Simulation summary

When BaSr₂(PO₄)₂ [R3̄m, #166] is calculated with G₀W₀@r²SCAN, the calculated Eg,dir − Eg (G0W0, no excitonic effects) is 0.18 eV.

When CdZn₃S₄ [P4̄3m, #215] is calculated with G₀W₀@r²SCAN, the calculated Eg,dir − Eg (G0W0, no excitonic effects) is 0.00 eV.

We ran G₀W₀@r²SCAN on NaTlS₃ [Cmc2₁, #36] and found that its calculated Eg,dir − Eg (G0W0, no excitonic effects) is 0.03 eV.

We ran G₀W₀@r²SCAN on Na8Al6Si6O25 [P23] and found that its calculated Eg,dir − Eg (G0W0, no excitonic effects) is 0.00 eV.

We ran G₀W₀@r²SCAN on MgHfO₃ (magnesium hafnate) [R3̄, #148] and found that its calculated Eg,dir − Eg (G0W0, no excitonic effects) is 0.00 eV.

When C₁₄H₉N₂Cl [P2₁, #4] is calculated with G₀W₀@r²SCAN, the calculated Eg,dir − Eg (G0W0, no excitonic effects) is 0.09 eV.

We ran G₀W₀@r²SCAN on K₂Ag₂SnSe₄ [P2/c, #13] and found that its calculated Eg,dir − Eg (G0W0, no excitonic effects) is 0.00 eV.

We ran G₀W₀@r²SCAN on AgZnInTe3 [C222] and found that its calculated Eg,dir − Eg (G0W0, no excitonic effects) is 0.00 eV.

We ran G₀W₀@r²SCAN on Mg2GaSbN4 [Pmn21] and found that its calculated Eg,dir − Eg (G0W0, no excitonic effects) is 0.00 eV.

We ran G₀W₀@r²SCAN on ZrS3 [P21/m] and found that its calculated Eg,dir − Eg (G0W0, no excitonic effects) is 0.08 eV.

When TaNbO₄ [C2/m, #12] is calculated with G₀W₀@r²SCAN, the calculated Eg,dir − Eg (G0W0, no excitonic effects) is 0.30 eV.

We ran G₀W₀@r²SCAN on Ag₃AsSe₄ [Pmn2₁, #31] and found that its calculated Eg,dir − Eg (G0W0, no excitonic effects) is 0.07 eV.

When K₂ZnTe₂ [P4̄m2, #115] is calculated with G₀W₀@r²SCAN, the calculated Eg,dir − Eg (G0W0, no excitonic effects) is 0.00 eV.

When Hg2Mo2O7 [P2/c] is calculated with G₀W₀@r²SCAN, the calculated Eg,dir − Eg (G0W0, no excitonic effects) is 0.13 eV.

When orthorhombic calcium hafnate [Pnma, #62] is calculated with G₀W₀@r²SCAN, the calculated Eg,dir − Eg (G0W0, no excitonic effects) is 0.00 eV.

We ran G₀W₀@r²SCAN on huanzalaite (magnesium tungstate) and found that its calculated Eg,dir − Eg (G0W0, no excitonic effects) is 0.03 eV.